| crystal | symmetry | system | functional | remark | result |
|---|---|---|---|---|---|
| HfAlC2 | P4/mmm | Sn substitutional on Al (SnAl), site fraction 1/8 | SCAN+rVV10 | - | average DOS within approximately ±0.4 eV of the Fermi level 0.486 states/eV per atom |
| MnCu3Al4 | P4/mmm | - | DFT (LDA) | doubtful: the run may have ended in a false, metastable or unconverged electronic or spin state | magnetization M 0.00 μB/atom |
| BaSr3SeTe3 | Amm2 | - | HSEsol | - | direction-averaged hole mass m_h (harmonic mean) 0.386 m_e |
| La2HfO5 | C2/c | neutral vacant O site (VO) (site 3 of 3), 48 atoms per supercell, pure elements as reference | vdW-DF-cx | doubtful: it includes the strain energy of another functional's geometry | formation energy E_f 6.78 eV |
| Au4Ag2Sn3 | C2/m | - | r2SCAN+SOC | - | average DOS within approximately ±0.4 eV of the Fermi level 0.300 states/eV per atom |
| KLiZnTe2(100) surface | I-4m2 | film thickness 17.3 Å | DFT-r2SCAN | - | ionization energy 4.59 eV |
| Cs3RbNa2As2(11-20) surface | P3m1 | film thickness 8.1 Å | DFT-HSE06 | - | ionization energy 2.32 eV |
| Pt5Pd4 | Immm | - | EAM (force field) | - | lowest zone-center optical phonon frequency (negative if imaginary) 66.33 cm^-1 |